[r2SCAN meta-GGA] Hf₂BaF₁₁ (Ibam): principal component of the electric field gradient at the barium site = 1.98 ×10²¹ V/m², quadrupole asymmetry parameter for barium = 0.82, magnitude of e²qQ/h at the Ba site = 11.3 MHz, highest ν_NQR(Ba) = 6.25 MHz, principal component of the electric field gradient at the hafnium site = 23.5 ×10²¹ V/m², quadrupole asymmetry parameter for hafnium = 0.49
[r2SCAN meta-GGA] SnPd₆TeS (I4mm): N(EF) with SOC = 0.51 per eV per atom
[r2SCAN meta-GGA] Rh₆CrMo₃ (P2₁/m): cell volume per atom = 14.1 Å³/atom
[r²SCAN+rVV10] PdFr₂Po₂ (Immm): 4d-projected electron count per Pd site in the occupied bands = 9.3, Pd 4d-band center vs. VBM (occupied states) = -2.22 eV, 6p-projected electron count per Po site in the occupied bands = 4.7, Po 6p-band center vs. VBM (occupied states) = -1.84 eV
[r2SCAN meta-GGA] RhY₂Ge₂ (P4/mbm): color coordinate L* = 74, redness (a*) = 1, b* (CIELAB color) = 0.00, chroma (C*ab) = 1
[r2SCAN meta-GGA] AuCuO₂ (I4₁22): unscreened Drude plasma frequency ħω_p = 2.20 eV, smallest principal value of unscreened ħω_p = 2.11 eV, lowest plasmon excitation energy = 1.72 eV, photon-energy span of the clear window above the plasmon = 0.00 eV, solar absorptance at zero transmittance = 69 %, visible light transmittance of a 10 nm film = 68 %
[r2SCAN meta-GGA] Sr2Au4Sn3Ge (P-4m2): 5d-projected electron count per Au site in the occupied bands = 9.7, EF-referenced center of mass of the occupied Au 5d partial DOS = -4.99 eV, 5s-projected electron count per Sn site in the occupied bands = 1.6, EF-referenced center of mass of the occupied Sn 5s partial DOS = -7.47 eV, 5p-projected electron count per Sn site in the occupied bands = 3.2, EF-referenced center of mass of the occupied Sn 5p partial DOS = -2.97 eV
[r²SCAN shifted to the HSE06 gap] BaNb3O7N (Cm): refractive index n (λ → ∞) = 2.23, high-frequency dielectric constant = 4.97, 589 nm refractive index = 2.36, double refraction at long wavelengths = 0.136, birefringence (λ = 589 nm) = 0.251, absorption threshold for vertical transitions at α = 1 μm⁻¹ = 2.52 eV